Simulation summary

With DFT-PBEsol, we obtain for monoclinic sodium hydroxide a minimum nearest-neighbour distance for Na of 2.314 Å.